First-principles data

Q: What does r2SCAN+rVV10 give for the (1 1 0) tetragonal Cr3 Si4 surface (No. 139) (4.3 Å film)?
A: The workfunction is 4.56 eV.